Relaxed structures from a DFT study of RuCpEt(CO)2 adsorbed on hydroxylated anatase TiO2(001), with 4.7 terminal OH per nm²

They can include metastable forms and reference structures, such as a clean host or a free molecule. Learned potentials proposed many of the starting structures, and made any amorphous part.

A slab (C9H22O80RuTi36), relaxed in r2SCAN+rVV10 with the first 63 atoms held:
148
Lattice="11.3252 0 0 0 11.3252 0 0 0 33" pbc="T T F"
H 8.209 0.358 5
H 1.219 0.565 5.51
H 5.074 3.08 5.616
O 7.602 0.597 5.709
H 11.316 2.146 5.725
O 0.296 0.587 5.818
O 3.492 0.589 5.821
H 3.692 1.567 5.768
H 7.426 2.144 5.76
O 11.254 3.138 5.788
O 4.137 3.077 5.883
O 7.269 3.125 5.881
O 0.017 5.879 6.621
O 3.733 5.895 6.627
O 7.56 5.909 6.598
O 11.28 9.149 6.622
O 3.805 9.166 6.598
O 7.571 9.197 6.658
Ti 11.31 4.165 7.205
Ti 3.755 10.856 7.22
Ti 7.536 10.867 7.233
Ti 3.772 4.221 7.28
Ti 7.527 4.213 7.252
Ti 11.322 10.812 7.269
Ti -0.001 7.499 7.414
Ti 3.772 7.538 7.405
Ti 7.549 7.511 7.417
O 9.453 11.131 7.65
O 5.666 11.151 7.643
O 1.909 3.917 7.657
O 9.411 4.004 7.693
O 5.644 4.198 7.778
O 5.663 7.532 7.775
O 9.434 7.519 7.785
O 1.884 7.566 7.78
O 1.871 10.9 7.752
O 3.765 3.738 9.233
O 7.541 3.722 9.218
O 11.323 3.737 9.187
O 7.551 11.246 9.197
O 11.315 11.25 9.237
O 3.781 11.277 9.204
O 3.774 7.502 9.328
O 7.546 7.479 9.333
O 11.324 7.494 9.337
Ti 1.874 3.714 9.639
Ti 9.431 3.734 9.633
Ti 5.655 11.305 9.639
Ti 9.438 11.298 9.65
Ti 5.659 3.75 9.663
Ti 1.887 7.501 9.727
Ti 5.658 7.518 9.728
Ti 9.437 7.51 9.728
Ti 1.89 11.271 9.658
O 1.877 1.839 10.058
O 5.665 1.846 10.059
O 9.434 1.844 10.06
O 1.883 5.615 10.093
O 5.657 5.631 10.125
O 9.435 5.617 10.103
O 1.894 9.389 10.119
O 5.66 9.404 10.093
O 9.427 9.398 10.096
O 5.641 11.286 11.602
O 9.441 11.296 11.638
O 1.872 3.722 11.671
O 5.662 3.722 11.693
O 9.431 3.724 11.678
O 1.882 7.512 11.672
O 5.661 7.518 11.7
O 9.429 7.508 11.688
O 1.885 11.294 11.657
Ti 1.884 9.414 12.039
Ti 5.654 9.408 12.031
Ti 9.434 9.414 12.027
Ti 5.65 1.826 12.079
Ti 1.882 1.862 12.106
Ti 9.434 1.865 12.098
Ti 1.879 5.612 12.097
Ti 5.667 5.586 12.125
Ti 9.431 5.599 12.127
O 3.768 9.409 12.438
O 7.544 9.42 12.418
O 11.322 9.389 12.43
O 3.759 1.845 12.534
O 7.55 1.822 12.506
O 11.318 1.814 12.547
O 3.776 5.621 12.529
O 11.32 5.594 12.541
O 7.54 5.618 12.574
O 5.663 1.403 13.962
O 1.895 6.024 13.993
O 1.879 9.42 13.997
O 9.433 9.413 13.974
O 5.659 9.481 13.982
O 1.883 1.711 14.098
O 9.414 1.711 14.087
O 5.631 5.771 14.117
O 9.447 5.849 14.074
Ti 7.55 9.416 14.335
Ti 11.318 9.398 14.346
Ti 3.768 9.428 14.357
Ti 0.004 1.435 14.521
Ti 3.79 1.413 14.511
Ti 7.541 1.406 14.47
Ti 0.008 6.073 14.512
Ti 3.77 6.094 14.482
Ti 7.554 6.055 14.56
O 3.817 7.774 15.118
O 7.511 7.774 15.107
O 11.305 7.777 15.13
O 7.597 11.065 15.123
O 11.293 11.089 15.093
O 3.735 11.057 15.169
O 7.125 2.554 15.842
O 4.116 2.503 15.881
O 0.248 5.011 15.906
O 3.418 4.967 15.904
O 11.269 2.475 16.039
H 6.168 2.572 16.047
H 3.868 3.473 15.959
H 0.095 4.028 16.03
O 7.598 5.097 16.037
H 7.518 4.108 16.085
H 2.482 4.967 16.173
H 10.668 2.157 16.731
H 5.866 10 16.691
H 9.232 8.712 16.917
H 6.783 7.604 17.53
O 9.276 1.057 17.579
H 0.283 8.474 17.651
C 6.005 9.683 17.712
H 11.144 10.177 17.699
C 9.494 8.781 17.977
C 8.762 0.137 18.063
C 10.944 9.196 18.139
C 6.463 8.42 18.16
H 9.335 7.789 18.409
H 5.334 0.17 18.846
Ru 7.969 10.014 18.871
C 5.713 10.486 18.862
H 11.239 9.246 19.189
C 6.482 8.434 19.58
C 6.005 9.717 20.01
H 6.772 7.616 20.22
C 9.053 10.248 20.35
H 5.893 10.038 21.034
O 9.68 10.399 21.304

A slab (C9H22O80RuTi36), relaxed in r2SCAN+rVV10 with the first 63 atoms held:
148
Lattice="11.3252 0 0 0 11.3252 0 0 0 33" pbc="T T F"
H 8.209 0.358 5
H 1.219 0.565 5.51
H 5.074 3.08 5.616
O 7.602 0.597 5.709
H 11.316 2.146 5.725
O 0.296 0.587 5.818
O 3.492 0.589 5.821
H 3.692 1.567 5.768
H 7.426 2.144 5.76
O 11.254 3.138 5.788
O 4.137 3.077 5.883
O 7.269 3.125 5.881
O 0.017 5.879 6.621
O 3.733 5.895 6.627
O 7.56 5.909 6.598
O 11.28 9.149 6.622
O 3.805 9.166 6.598
O 7.571 9.197 6.658
Ti 11.31 4.165 7.205
Ti 3.755 10.856 7.22
Ti 7.536 10.867 7.233
Ti 3.772 4.221 7.28
Ti 7.527 4.213 7.252
Ti 11.322 10.812 7.269
Ti -0.001 7.499 7.414
Ti 3.772 7.538 7.405
Ti 7.549 7.511 7.417
O 9.453 11.131 7.65
O 5.666 11.151 7.643
O 1.909 3.917 7.657
O 9.411 4.004 7.693
O 5.644 4.198 7.778
O 5.663 7.532 7.775
O 9.434 7.519 7.785
O 1.884 7.566 7.78
O 1.871 10.9 7.752
O 3.765 3.738 9.233
O 7.541 3.722 9.218
O 11.323 3.737 9.187
O 7.551 11.246 9.197
O 11.315 11.25 9.237
O 3.781 11.277 9.204
O 3.774 7.502 9.328
O 7.546 7.479 9.333
O 11.324 7.494 9.337
Ti 1.874 3.714 9.639
Ti 9.431 3.734 9.633
Ti 5.655 11.305 9.639
Ti 9.438 11.298 9.65
Ti 5.659 3.75 9.663
Ti 1.887 7.501 9.727
Ti 5.658 7.518 9.728
Ti 9.437 7.51 9.728
Ti 1.89 11.271 9.658
O 1.877 1.839 10.058
O 5.665 1.846 10.059
O 9.434 1.844 10.06
O 1.883 5.615 10.093
O 5.657 5.631 10.125
O 9.435 5.617 10.103
O 1.894 9.389 10.119
O 5.66 9.404 10.093
O 9.427 9.398 10.096
O 5.642 11.286 11.605
O 9.442 11.295 11.636
O 1.877 3.722 11.67
O 5.668 3.723 11.694
O 9.426 3.724 11.679
O 1.881 7.512 11.671
O 5.663 7.517 11.698
O 9.43 7.509 11.688
O 1.886 11.294 11.657
Ti 1.884 9.414 12.039
Ti 5.654 9.409 12.03
Ti 9.431 9.414 12.03
Ti 5.654 1.828 12.082
Ti 1.888 1.862 12.106
Ti 9.428 1.863 12.096
Ti 1.882 5.611 12.094
Ti 5.668 5.587 12.125
Ti 9.432 5.599 12.126
O 3.768 9.407 12.436
O 7.544 9.42 12.421
O 11.321 9.391 12.432
O 3.764 1.845 12.534
O 7.55 1.812 12.508
O 11.317 1.821 12.543
O 3.779 5.619 12.53
O 11.322 5.591 12.537
O 7.541 5.619 12.578
O 5.669 1.426 13.975
O 1.895 6.03 13.988
O 1.879 9.416 13.994
O 9.433 9.413 13.979
O 5.658 9.457 13.98
O 1.885 1.715 14.092
O 9.41 1.691 14.083
O 5.633 5.785 14.118
O 9.453 5.865 14.071
Ti 7.541 9.405 14.342
Ti 11.319 9.408 14.347
Ti 3.769 9.423 14.357
Ti 0.005 1.444 14.507
Ti 3.791 1.416 14.515
Ti 7.544 1.382 14.481
Ti 0.013 6.085 14.504
Ti 3.77 6.094 14.484
Ti 7.554 6.054 14.56
O 3.805 7.771 15.126
O 7.531 7.774 15.132
O 11.308 7.782 15.14
O 7.585 11.044 15.145
O 11.3 11.099 15.084
O 3.739 11.055 15.152
O 4.084 2.486 15.902
O 7.187 2.519 15.878
O 0.255 5.038 15.915
O 3.407 4.962 15.898
O 11.259 2.509 16.009
H 3.859 3.46 15.975
H 0.09 4.054 16.026
O 7.622 5.063 16.006
H 6.249 2.514 16.148
H 7.553 4.072 16.059
H 2.465 4.949 16.144
H 10.688 2.163 16.715
H 9.303 7.896 16.782
H 1.143 9.461 17.017
H 1.281 0.608 17.476
O 9.639 0.782 17.609
H 2.868 11.192 17.594
H 0.3 7.02 17.776
C 9.575 7.873 17.824
C 1.24 9.834 18.043
C 1.871 11.213 18.046
C 10.035 11.126 18.089
C 10.792 7.382 18.357
H 1.875 9.124 18.581
H 7.745 8.67 18.844
C 8.742 8.265 18.922
Ru 10.615 9.598 18.93
H 1.98 0.283 19.058
C 10.737 7.485 19.771
C 9.454 8.027 20.118
C 11.193 10.614 20.365
H 0.179 7.178 20.464
H 9.1 8.222 21.118
O 0.193 11.219 21.288
